## N_O near the a-HfO2/a-InGa3Zn2O8 interface, in the amorphous InGa3Zn2O8, 6.4 Å away from interface 1
DFT (r2SCAN) results
remark: one site in one model; shallow levels aren't counted
thermodynamically stable charge state with E_F at the valence band maximum of amorphous InGa3Zn2O8: 1 e
stable defect charge for the Fermi level at the bottom of the conduction band of amorphous InGa3Zn2O8: -1 e

## an O vacancy with added N near the interface of amorphous Al2O3 on amorphous InGa3Zn2O8, 4.9 Å into the amorphous InGa3Zn2O8 from interface 1
TASK results
remark: one site in one model; shallow levels aren't counted; includes a wider rearrangement of the stack
thermodynamically stable charge state with E_F at the valence band maximum of amorphous InGa3Zn2O8: 3 e
stable defect charge for the Fermi level at the bottom of the conduction band of amorphous InGa3Zn2O8: -1 e